TiZr₂S₆ (C2/m), freestanding sheet, layer number N = 1 | rVV10 | cleavage energy 0.38 J m-2
BiPd₇Te₂ (I4/mmm), (100) surface plane, 6.5 Å thick film | PBEsol | surface energy per unit area 0.77 J m-2
Sn₄Ni₂Co (C2/m) | MACE-MPA-0 (machine-learned potential) | formation energy per atom -0.18 eV atom⁻¹
Nb₃HfCN₂ (Imm2), (010) surface plane, 11.1 Å thick film | N12 | average DOS within approximately ±0.2 eV of the Fermi level 0.480 states/eV per atom
W₅V₄Nb (P4/mmm), (110) surface plane, 8.7 Å thick film | HSEsol | average DOS within approximately ±0.2 eV of the Fermi level 0.610 states/eV per atom
HgBeS₂ (P4̄m2), point defect B_Be, 1 in every 8 substituted | r2SCAN | substitution energy E_sub 3.39 eV
NbBaP₂O₈ (C2/m) | vdW-DF-cx (remark: doubtful: the average over energy may be far from the value at the Fermi level itself, and can even change the other way) | average DOS within approximately ±0.4 eV of the Fermi level 0.524 states/eV per atom
RuLaBa₂O₆ (R3̄), point defect W_Ru, 1 in every 4 substituted | HSE06 (remark: not the ground state) | calculated largest spacing between adjacent energy levels near the Fermi level 1.866 eV | calculated E_LUMO − E_HOMO 0.000 eV | total spin moment per cell 8 μB | maximum spin magnetic moment on a single atom 2.000 μB
SrZnOTe (P63mc) | SevenNet-0 (machine-learned potential) | elastic stiffness constant C44 20.03 GPa | Poisson's ratio (Voigt–Reuss–Hill average) 0.321 | longitudinal sound speed in the polycrystalline material 3.798 km s⁻¹ | transverse wave speed cT in a polycrystalline solid 1.948 km s⁻¹ | Debye characteristic temperature from elastic data 224.7 K
MnRu3 (Pmmn), (100) surface, 8.3 Å film | r2SCAN (remark: doubtful) | surface energy per unit area 1.66 J m-2
AlFe₂ (P3̄m1), (0001) surface plane, 5.1 Å thick film | PBEsol | mean nearest-neighbour distance 2.293 Å | height difference between the highest and lowest nuclei in the film 3.273 Å | shortest interatomic distance 2.279 Å
WTaSSe₃ (Cm) | rev-vdW-DF2 | average DOS within approximately ±0.4 eV of the Fermi level 0.349 states/eV per atom